Calculated properties

Within r2SCAN+rVV10, C₁₂H₈CdN₈ (space group C2/c) is found to have a calculated band gap of 2.48 eV.
In experiments on Ta (bcc, Im-3m), the shear modulus is 69.2 GPa, the Young's modulus is 186.33 GPa, the density is 16.69 g/cm³ (293 K) and the bulk modulus is 196.3 GPa (polycrystal, 298 K). In experiments on Ta (body-centered cubic, Im-3m), the Poisson's ratio is 0.35. Within r2SCAN meta-GGA, A15 tantalum is found to have a shear elastic modulus of 69.9 GPa, a Young's modulus E of 188 GPa, a Poisson's ratio (μ) of 0.35, a D_calc of 16.2 g cm⁻³, a bulk modulus under hydrostatic loading of 206 GPa and a universal elastic anisotropy (AU) of 0.13.
Within r2SCAN meta-GGA, VNb₃C₂P₂ (space group P3m1) (remark: metallic, and in good metals electrons carry most of the heat) is found to have a B/G ratio of 1.56, a longitudinal acoustic velocity of 8.06 km s⁻¹, a transverse sound velocity of 4.74 km s⁻¹, a vm of 5.25 km s⁻¹, a characteristic Debye temperature Θ of 665 K and a minimum lattice thermal conductivity of 1.8 W m-1 K-1.
Within r2SCAN meta-GGA, Hf2NbC3 (space group P-3m1) is found to have an average interband ε₂ between 800 and 2500 nm of 21.
Within r2SCAN meta-GGA, Ga₅Pd₃Ca₂ (space group Ibam) is found to have a Pd 4d orbital occupancy per atom of 9.3, a centre of gravity of the occupied Pd 4d states with respect to the Fermi energy of -3.56 eV, a Ga 4s orbital occupancy per atom of 1.2, a centre of gravity of the occupied Ga 4s states with respect to the Fermi energy of -6.40 eV, a Ga 4p orbital occupancy per atom of 2.3 and a centre of gravity of the occupied Ga 4p states with respect to the Fermi energy of -2.95 eV.
Within r2SCAN meta-GGA, Sr8In2Ga (space group C2/m) is found to have a compression modulus of 20 GPa.
Within r2SCAN meta-GGA, Rh₅Mg₃Si₆ (space group Pmmn) is found to have a mean atomic volume of 14.9 A^3/atom.
Within r2SCAN meta-GGA, Al₃CuIrCoHf₃ (space group P6̄) is found to have a Hf 5d orbital occupancy per atom of 3.1, a centre of gravity of the occupied Hf 5d states with respect to the Fermi energy of -2.78 eV, a Co 3d orbital occupancy per atom of 7.8, a centre of gravity of the occupied Co 3d states with respect to the Fermi energy of -2.14 eV, an Ir 5d orbital occupancy per atom of 8.0 and a centre of gravity of the occupied Ir 5d states with respect to the Fermi energy of -3.43 eV.
FeCrO3 (space group R-3) was studied in r2SCAN+U, where its in-plane (ab) electron effective mass equals 4.1 m0 and its electron effective mass along [001] equals 4.8 m0.
Within r2SCAN+rVV10, K₃H₂I₃ (space group C2/m) is found to have a mean atomic volume of 36.7 A^3/atom.
Within r2SCAN+rVV10, C16H12MnN2O4 (space group P-1) is found to have an electric field gradient (EFG) Vzz at nitrogen nuclei of -7.89 ×10²¹ V/m², a N-site field-gradient asymmetry parameter of 0.26, an abs(CQ) for N of 3.90 MHz, a frequency of the uppermost N NQR line of 3.18 MHz, an electric field gradient (EFG) Vzz at manganese nuclei of 1.55 ×10²¹ V/m² and a Mn-site field-gradient asymmetry parameter of 0.82.
In₃Cu₃Ba (space group Pmmn) was studied in r2SCAN meta-GGA, where its wavelength of the reflectance dip equals 550 nm and its reflectivity at the dip equals 53 %.
Within r2SCAN shifted to the HSE06 gap, Ru₂Sb₃As (space group Pm) is found to have a b-axis refractive index at 589 nm of 4.42, a 589 nm refractive index for polarization 25° off the c-axis of 4.90 and a n(589 nm) at 24° from the a axis of 5.14.
Within r2SCAN+rVV10, C12H12Br2CuN2 (space group C2/c) is found to have a calculated band gap of 1.31 eV.
Within r2SCAN+rVV10, Fe₂FrS₃ (space group Cmcm) is found to have a Fe 3d orbital occupancy per atom of 6.4, a mean energy of the filled iron 3d states measured from the valence band edge of -3.12 eV, a S 3p orbital occupancy per atom of 4.8 and a mean energy of the filled sulfur 3p states measured from the valence band edge of -2.87 eV.
Cd₂Li₂CsF₇ (space group Imm2) was studied in r2SCAN meta-GGA, where its mean atomic volume equals 14.4 A^3/atom.
Within r2SCAN meta-GGA, InSBr (indium sulfide bromide) (space group P3m1) is found to have a r2SCAN band gap before spin-orbit correction of 2.74 eV.
Within HSE06 hybrid DFT, PtBr₂Cl₂ (space group Cmmm) is found to have a calculated band gap of 1.58 eV.
Cs2TlAg2Br7 (space group I4/mmm) was studied in r2SCAN+rVV10, where its ε′(633 nm) equals 0.18 and its Im(ε) at 633 nm equals 1.0.
Within r2SCAN+rVV10, C16H8O10V2 (space group I4122) is found to have a band gap pressure coefficient of -30.4 meV/GPa, a calculated bandgap volume deformation potential αV of 1.22 eV, a calculated slope of the minimum direct gap vs. ln(V/V0) of 1.11 eV, a d(log moment)/d(log volume) of 0.07 and a bulk modulus under hydrostatic loading of 40.2 GPa.
Within r2SCAN+rVV10, Sr4As3 (space group Pbam) is found to have an As 4s orbital occupancy per atom of 1.8, a mean energy of the filled arsenic 4s states measured from the valence band edge of -9.36 eV, an As 4p orbital occupancy per atom of 4.8 and a mean energy of the filled arsenic 4p states measured from the valence band edge of -1.37 eV.
Within r2SCAN meta-GGA, Ti3CS (space group Cmcm) is found to have an unscreened intraband plasma energy of 2.92 eV, a lowest of the three principal unscreened plasma energies of 2.34 eV, a localized surface plasmon resonance quality factor −ε1/ε2 at 633 nm of 0.07, a total solar absorptance of an opaque surface of 42 %, a daylight transmittance of a 10 nm film of 26 % and an average interband ε₂ between 800 and 2500 nm of 47.
Within r2SCAN meta-GGA, SrPdGeN (space group P4/nmm) is found to have a Pd 4d orbital occupancy per atom of 9.3, a centre of gravity of the occupied Pd 4d states with respect to the Fermi energy of -3.71 eV, a Ge 4s orbital occupancy per atom of 1.4, a centre of gravity of the occupied Ge 4s states with respect to the Fermi energy of -8.99 eV, a Ge 4p orbital occupancy per atom of 2.4 and a centre of gravity of the occupied Ge 4p states with respect to the Fermi energy of -3.88 eV.
Within HSE06 hybrid DFT, Cd₂AgTeO₆ (space group P1) is found to have a calculated smallest valence-to-conduction band separation at the same k-point of 1.97 eV and a bandgap calculated with spin–orbit coupling (SOC) of 1.89 eV.
Au₂SrGe (space group Cmcm) was studied in r2SCAN meta-GGA, where its electric field gradient (EFG) Vzz at strontium nuclei equals 4.52 ×10²¹ V/m², its Sr-site field-gradient asymmetry parameter equals 0.92, its abs(CQ) for Sr equals 33.3 MHz, its frequency of the uppermost Sr NQR line equals 5.15 MHz, its electric field gradient (EFG) Vzz at germanium nuclei equals 5.85 ×10²¹ V/m² and its Ge-site field-gradient asymmetry parameter equals 0.65.
Within r2SCAN meta-GGA, Ir₅MnNb₂ (space group Amm2) is found to have a mean Bader basin volume V_Bader of Nb of 11.6 Å³, a mean Bader basin volume V_Bader of Mn of 10.2 Å³ and a mean Bader basin volume V_Bader of Ir of 17.0 Å³.
Within r2SCAN+U, MoGa₂CaO₆ (space group C2/c) is found to have a magnetic moment per atom of 0.00 Bohr magnetons per atom.
SnCa₂GeN₄ (space group Pmn2₁) was studied in r2SCAN + spin-orbit coupling, where its r2SCAN Eg w/ SOC equals 1.29 eV.
Nb₂TiSb (space group Ama2) was studied in r2SCAN meta-GGA, where its mean atomic volume equals 18.1 A^3/atom.
Within r2SCAN meta-GGA, RuNiYGe₂ (space group I4̄m2) is found to have a Ni–Ge nearest-neighbor distance of 2.40 Å, a Ru–Ge nearest-neighbor distance of 2.40 Å and an Y–Ge nearest-neighbor distance of 3.11 Å.
La2IrPd3Ge4 (space group P-4m2) was studied in r2SCAN meta-GGA, where its Ir–Ge nearest-neighbor distance equals 2.52 Å, its Pd–Ge nearest-neighbor distance equals 2.52 Å and its La–Pd nearest-neighbor distance equals 3.29 Å.
In₂RuSc (space group Cmcm) was studied in r2SCAN meta-GGA, where its mean Bader basin volume V_Bader of Sc equals 12.2 Å³, its mean Bader basin volume V_Bader of Ru equals 22.6 Å³ and its mean Bader basin volume V_Bader of In equals 22.2 Å³.